Computed values

We ran WC on rhombohedral Al₂O₃ (No. 160) (+1.5% equibiaxial strain in (0001)) and found that its strain energy per atom is 6.723 meV atom⁻¹ and its mean in-plane stress σ∥ (positive = tensile) is 7.664 GPa.

When scheelite-type ZrGeO₄ (-0.75% equibiaxial strain in (001)) is calculated with r²SCAN, the strain energy per atom is 1.786 meV atom⁻¹ and the mean in-plane stress σ∥ (positive = tensile) is -3.665 GPa.

When calcite (CaCO₃) (+0.75% equibiaxial strain in (101̄0)) is calculated with DFT-LDA, the strain energy per atom is 0.469 meV atom⁻¹ and the mean in-plane stress σ∥ (positive = tensile) is 0.852 GPa.

When hexagonal NaIrTe₂ (No. 194) (-0.75% equibiaxial strain in (0001)) is calculated with PET-OMat-S (machine-learned potential), the strain energy per atom is 0.984 meV atom⁻¹ and the mean in-plane stress σ∥ (positive = tensile) is -0.781 GPa.

When rhombohedral LaIrH₆ (No. 166) (+2.4% equibiaxial strain in (112̄0)) is calculated with r²SCAN, the strain energy per atom is 4.997 meV atom⁻¹ and the mean in-plane stress σ∥ (positive = tensile) is 3.437 GPa.

When hexagonal CuAlS₂ (No. 194) ([112̄0] axis strained uniaxially by -1.2%) is calculated with GGA-PBEsol, the strain energy per atom is 0.917 meV atom⁻¹ and the σ (uniaxial, tension positive) is -1.258 GPa.

We ran GGA-PBEsol on tetragonal MgZn₂O₃ (No. 139) (-1.6% equibiaxial strain in (001)) and found that its strain energy per atom is 4.591 meV atom⁻¹ and its mean in-plane stress σ∥ (positive = tensile) is -4.715 GPa.

When tetragonal MgZn₂S₃ (No. 119) (sheared by +0.75% between the [001] and [110] axes) is calculated with r²SCAN, the strain energy per atom is 0.144 meV atom⁻¹ and the tangential stress is 0.305 GPa.

We ran MACE-MPA-0 (machine-learned potential) on Heusler FeCo2Ge (Fm-3m) (-0.8% uniaxial strain along [111]) and found that its strain energy per atom is 0.829 meV atom⁻¹ and its σ (uniaxial, tension positive) is -2.851 GPa.

When monoclinic GaAlS₂Se (No. 8) (biaxially strained by +1% in the (100) plane, cell otherwise fixed) is calculated with DFT-LDA, the strain energy per atom is 1.385 meV atom⁻¹ and the mean in-plane stress σ∥ (positive = tensile) is 1.003 GPa.

We ran r2SCAN+rVV10 on orthorhombic AtCl₃ (No. 36) (sheared by +1.8% between the [100] and [001] axes) and found that its strain energy per atom is 0.153 meV atom⁻¹ and its tangential stress is 0.088 GPa.

When sphalerite (ZnS) ([001] axis strained uniaxially by +1%) is calculated with r²SCAN, the strain energy per atom is 0.368 meV atom⁻¹ and the σ (uniaxial, tension positive) is 0.610 GPa.

When L10 CoPt (No. 123) (+2% strain along [001], no Poisson relaxation) is calculated with MEAM (force field), the strain energy per atom is 4.230 meV atom⁻¹ and the σ (uniaxial, tension positive) is 4.952 GPa.

When ringwoodite (Mg₂SiO₄) (-1.2% equibiaxial strain in (001)) is calculated with optPBE-vdW, the strain energy per atom is 3.381 meV atom⁻¹ and the mean in-plane stress σ∥ (positive = tensile) is -4.486 GPa.

We ran GGA-PBEsol on tetragonal HfO₂ (No. 137) (-3% equibiaxial strain in (110)) and found that its strain energy per atom is 32.04 meV atom⁻¹ and its mean in-plane stress σ∥ (positive = tensile) is -16.45 GPa.

We ran GGA-PBEsol on hexagonal KAgF₂ (No. 194) (biaxially strained by +3% in the (112̄0) plane, cell otherwise fixed) and found that its strain energy per atom is 9.575 meV atom⁻¹ and its mean in-plane stress σ∥ (positive = tensile) is 2.948 GPa.

We ran DFT-LDA on tetragonal ordered Cd₀.₆Hg₀.₄Se (No. 119) ([100] axis strained uniaxially by +1%) and found that its strain energy per atom is 0.373 meV atom⁻¹ and its σ (uniaxial, tension positive) is 0.440 GPa.

We ran r²SCAN on orthorhombic LiTlCl₂ (No. 63) (-3% equibiaxial strain in (010)) and found that its strain energy per atom is 4.186 meV atom⁻¹ and its mean in-plane stress σ∥ (positive = tensile) is -0.901 GPa.

We ran r²SCAN on tetragonal AlBP₂ (No. 115) ([110] axis strained uniaxially by -0.5%) and found that its strain energy per atom is 0.184 meV atom⁻¹ and its σ (uniaxial, tension positive) is -0.698 GPa.

We ran r²SCAN on B4N3P (Cm) (-0.5% biaxial strain in the (001) plane) and found that its strain energy per atom is 0.939 meV atom⁻¹ and its mean in-plane stress σ∥ (positive = tensile) is -3.655 GPa.

We ran r²SCAN on tetragonal ordered BeS₀.₅Se₀.₅ (No. 115) (+1.6% strain along [110], no Poisson relaxation) and found that its strain energy per atom is 1.757 meV atom⁻¹ and its σ (uniaxial, tension positive) is 2.334 GPa.

When rock-salt ZnO ([001] axis strained uniaxially by -1.5%) is calculated with GGA-PBEsol, the strain energy per atom is 1.179 meV atom⁻¹ and the σ (uniaxial, tension positive) is -2.322 GPa.

We ran GGA-PBEsol on monoclinic NaGaAs (No. 12) (sheared by +3.38% between the [001] and [010] axes) and found that its strain energy per atom is 0.929 meV atom⁻¹ and its tangential stress is 0.382 GPa.

We ran r2SCAN+D3(BJ) on orthorhombic Cs₂Pd₂PtSe₄ (No. 69) (+0.75% equibiaxial strain in (010)) and found that its strain energy per atom is 0.366 meV atom⁻¹ and its mean in-plane stress σ∥ (positive = tensile) is 0.270 GPa.

When monoclinic AlIn₃P₃Sb (No. 6) ([100] axis strained uniaxially by -2.4%) is calculated with r2SCAN+SOC, the strain energy per atom is 2.783 meV atom⁻¹ and the σ (uniaxial, tension positive) is -1.367 GPa.

We ran r²SCAN on tetragonal ordered AlAs₀.₈Sb₀.₂ (No. 119) ([001] axis strained uniaxially by -1%) and found that its strain energy per atom is 0.560 meV atom⁻¹ and its σ (uniaxial, tension positive) is -0.733 GPa.

We ran r²SCAN on MgIn2GeN4 (I-42m) (-1.5% biaxial strain in the (100) plane) and found that its strain energy per atom is 3.778 meV atom⁻¹ and its mean in-plane stress σ∥ (positive = tensile) is -3.024 GPa.

When tetragonal Al₂GeTe (No. 122) (sheared by +0.75% between the [100] and [001] axes) is calculated with GGA-PBEsol, the strain energy per atom is 0.170 meV atom⁻¹ and the tangential stress is 0.273 GPa.

We ran DFT-LDA on orthorhombic Cs₂H₂FCl₃ (No. 42) ([100] axis strained uniaxially by +2.4%) and found that its strain energy per atom is 0.741 meV atom⁻¹ and its σ (uniaxial, tension positive) is 0.403 GPa.

When orthorhombic TiS₃ (No. 63) (-1.5% equibiaxial strain in (010)) is calculated with r2SCAN+D3(BJ), the strain energy per atom is 4.419 meV atom⁻¹ and the mean in-plane stress σ∥ (positive = tensile) is -2.604 GPa.

We ran PET-OMat-S (machine-learned potential) on tetragonal Pb₂Fe₂OS₂F₂ (No. 139) (-2% equibiaxial strain in (001)) and found that its strain energy per atom is 7.704 meV atom⁻¹ and its mean in-plane stress σ∥ (positive = tensile) is -3.631 GPa.

We ran PET-OMAD-S (machine-learned potential) on orthorhombic CsH₂I (No. 59) (biaxially strained by +2.4% in the (001) plane, cell otherwise fixed) and found that its strain energy per atom is 2.131 meV atom⁻¹ and its mean in-plane stress σ∥ (positive = tensile) is 0.448 GPa.